With rev-vdW-DF2, we obtain for SiH(CH3)3 adsorbed on Mo(110) precovered with 10.7 Si per nm² (1.12 nm² cell) an adsorbate C–Si bond length of 1.88 Å and an adsorbate Si–H bond length of 1.51 Å.